PBEsol gives the (010) surface of Ge3O4 [Pbam] (16.7 Å film) an electron affinity (EA) of 4.1 eV.
HSE06 gives the (0 1 0) scandium(III) telluride surface [Immm] (17.3 Å thick) an electron affinity (EA) of 4.3 eV.
r2SCAN+D3(BJ)-ATM+SOC predicts that the (11-20) Ba<sub>2</sub>AuCuAs<sub>2</sub> surface [P-6m2] (4.4 Å thick) has an electron affinity (EA) of 2.1 eV.
PBEsol gives the (010) surface of LaCoC2 [Cc] (8.1 Å film) an electron affinity (EA) of 3.0 eV.